Computed values

We ran r2SCAN on HSE06 geometries on a defect pair of a vacancy on the O sublattice and Y substituting for La in hexagonal La$_2$O$_3$ (space group P-3m1, No. 164) (charge -1, spin 1/2, on the O site with 6 La at a mean 2.73 Å, about C1 symmetry, nucleus: La with 7 O at 2.31 to 2.77 Å, 3.96 Å from the atom with the most spin) (remark: this charge is never the stable one; the defect's images may have set the spin's place; the isotropic part lacks core polarization) and found that its isotropic HFCC for lanthanum-139 is 12.9 MHz and its anisotropic HF constant b of ¹³⁹La (defined by A∥ = a + 2b) is 0.23 MHz.
We ran DFT-HSE06 on a defect pair of La substituting for Hf and C substituting for O in polar orthorhombic HfO$_2$ (space group Pca2$_1$, No. 29) (charge 0, spin 1/2, on the O site with 4 Hf at a mean 2.18 Å, about C1 symmetry, nucleus: La with 7 O at 2.28 to 2.77 Å and 1 C at 2.58 Å, part of the defect, 2.58 Å from the atom with the most spin) (remark: the electron may be partly the host's own; the isotropic part lacks core polarization) and found that its isotropic HFCC for lanthanum-139 is -16.1 MHz and its anisotropic HF constant b of ¹³⁹La (defined by A∥ = a + 2b) is 7.43 MHz.
We ran r2SCAN on HSE06 geometries on a defect pair of La substituting for Zr and La substituting for Zr in monoclinic ZrO$_2$ (charge -1, spin 1/2, about C1 symmetry, nucleus: La with 7 O at 2.25 to 2.44 Å, part of the defect, 4.38 Å from the atom with the most spin) (remark: this charge is never the stable one; the isotropic part lacks core polarization) and found that its isotropic HFCC for lanthanum-139 is 12.8 MHz and its anisotropic HF constant b of ¹³⁹La (defined by A∥ = a + 2b) is 4.75 MHz.
We ran DFT-HSE06 on a defect pair of La substituting for Al and La substituting for Al in alpha-Al$_2$O$_3$ (charge -1, spin 1/2, about C1 symmetry, nucleus: La with 9 O at 2.17 to 3.02 Å, part of the defect, 3.29 Å from the atom with the most spin) (remark: hardly checked against measurements for such a metal; the orbital term is left out, and may be large; the isotropic part lacks core polarization) and found that its isotropic HFCC for lanthanum-139 is 225 MHz and its anisotropic HF constant b of ¹³⁹La (defined by A∥ = a + 2b) is 33.2 MHz.